formula & system & functional & remark & relative potential energy (reference: substrate at rest, projectile far from the surface) [eV] \\
\hline
initially clean Si(100)-p(2×2) buckled-dimer surface with Cl at a coverage of 10.2 × 10¹⁴ cm⁻² & one impact of a neutral 50 eV Ar atom, incident along the normal, aimed at a point 0.1 Å from the highest atom, which is Cl, on a line that passes 0.10 Å from Cl 1.0 Å above the top and 1.68 Å from Si at the top, slab at 0 K, at the moment of the greatest force on the projectile & r2SCAN & not checked against measurements; one trajectory, not a mean & 24.75 \\
adsorbate-free Mo(110) & one impact of a neutral 75 eV Ar atom, incident along the normal, aimed at a point 0.1 Å from the highest Mo atom, on a line that passes 0.10 Å from Mo at the top and 1.47 Å from Mo 2.1 Å below the top, slab at 0 K, at the moment of the greatest force on the projectile & r2SCAN+rVV10 on r2SCAN geometries & not checked against measurements; one trajectory, not a mean & 54.02 \\
GaN(0001) surface with Cl at three-quarter coverage with respect to the top Ga layer & one impact of a neutral 25 eV Xe atom, incident along the normal, on a line that passes 1.42 Å from Cl 1.8 Å above the top and 0.16 Å from Ga 0.1 Å below the top, slab at 0 K, at the moment of the greatest force on the projectile & RPBE on r2SCAN geometries & not checked against measurements; one trajectory, not a mean & 12.15 \\
reconstructed, unterminated β-Si3N4(0001) slab & one impact of a neutral 25 eV He atom, incident along the normal, on a line that passes 1.78 Å from N 0.8 Å below the top and 0.46 Å from Si 1.9 Å below the top, slab at 0 K, at the moment of the greatest force on the projectile & r2SCAN & not checked against measurements; the pseudopotentials make the closest collision's repulsion too low; one trajectory, not a mean & 16.33 \\
adsorbate-free Al(100) & one impact of a neutral 50 eV Ar atom, incident along the normal, aimed at a point 0.1 Å from the highest Al atom, on a line that passes 0.10 Å from Al at the top and 1.90 Å from Al 2.1 Å below the top, slab at 0 K, at the moment of the greatest force on the projectile & r2SCAN & not checked against measurements; one trajectory, not a mean & 20.99 \\
bare Cu(111) & one impact of a neutral 25 eV F atom, incident along the normal, on a line that passes 0.71 Å from Cu at the top and 1.90 Å from Cu at the top, slab at 0 K, at the moment of the greatest force on the projectile & r2SCAN+rVV10 on r2SCAN geometries & not checked against measurements; one trajectory, not a mean & 11.08 \\
amorphous SiO2 with a free OH surface concentration of 1.4 × 10¹⁴ cm⁻² & one impact of a neutral 25 eV O atom, incident along the normal, aimed at a point 0.1 Å from the highest Si atom, on a line that passes 1.28 Å from O at the top and 1.96 Å from H 0.1 Å above the top, slab at 0 K, at the moment of the greatest force on the projectile & RPBE on r2SCAN geometries & not checked against measurements; one trajectory, not a mean; a learned potential made the glass & 17.34 \\
free monolayer of h-BN & one impact of a neutral 5 eV O atom, incident along the normal, on a line that passes 0.71 Å from B at the top and 0.73 Å from N at the top, slab at 0 K, at the moment of the greatest force on the projectile & PBEsol on r2SCAN geometries & not checked against measurements; one trajectory, not a mean & 1.06 \\
bare TiN(100) & one impact of a neutral 15 eV Ar atom, incident along the normal, on a line that passes 1.08 Å from N at the top and 1.12 Å from Ti 0.2 Å below the top, slab at 0 K, at the moment of the greatest force on the projectile & r2SCAN & not checked against measurements; one trajectory, not a mean & 9.33 \\
WSe2 in the monolayer limit & one impact of a neutral 25 eV Kr atom, incident along the normal, on a line that passes 0.51 Å from Se at the top and 1.48 Å from W 1.7 Å below the top, slab at 0 K, at the moment of the greatest force on the projectile & r2SCAN+rVV10 on r2SCAN geometries & not checked against measurements; one trajectory, not a mean & 12.63 \\
monolayer of WS2 & one impact of a neutral 15 eV Ar atom, incident along the normal, on a line that passes 0.49 Å from S at the top and 1.42 Å from W 1.6 Å below the top, slab at 0 K, at the moment of the greatest force on the projectile & RPBE on r2SCAN geometries & not checked against measurements; one trajectory, not a mean & 7.69 \\
adsorbate-free Pt(111) & one impact of a neutral 4 eV Xe atom, incident at 45° from the normal, on a line that passes 0.89 Å from Pt at the top and 1.11 Å from Pt at the top, slab at 0 K, at the moment of the greatest force on the projectile & RPBE on r2SCAN geometries & not checked against measurements; one trajectory, not a mean & 2.70 \\
unsupported monolayer graphene & one impact of a neutral 25 eV Xe atom, incident along the normal, aimed at a point 0.1 Å from the highest C atom, on a line that passes 0.10 Å from C at the top and 1.36 Å from C at the top, slab at 0 K, at the moment of the greatest force on the projectile & RPBE on r2SCAN geometries & not checked against measurements; one trajectory, not a mean & 9.14 \\
pristine amorphous Al2O3 surface & one impact of a neutral 5 eV H atom, incident along the normal, on a line that passes 0.79 Å from O 0.6 Å below the top and 0.88 Å from Al 1.2 Å below the top, slab at 0 K, at the moment of the greatest force on the projectile & RPBE on r2SCAN geometries & not checked against measurements; one trajectory, not a mean; a learned potential made the glass & 4.39 \\
Cl-terminated Si0.5Ge0.5(100)-(2×1) (one Cl per dimer atom) & one impact of a neutral 25 eV Kr atom, incident along the normal, aimed at a point 0.1 Å from the highest Si atom, on a line that passes 0.64 Å from Cl 1.9 Å above the top and 0.10 Å from Si at the top, slab at 0 K, at the moment of the greatest force on the projectile & r2SCAN+rVV10 on r2SCAN geometries & not checked against measurements; one trajectory, not a mean & 8.21 \\
hydroxylated m-HfO2 (001) with bridging OH at 7.6 per nm² & one impact of a neutral 25 eV Ar atom, incident along the normal, aimed at a point 0.1 Å from the highest Hf atom, on a line that passes 1.83 Å from O at the top and 1.78 Å from O 0.3 Å below the top, slab at 0 K, at the moment of the greatest force on the projectile & r2SCAN & not checked against measurements; one trajectory, not a mean & 19.52 \\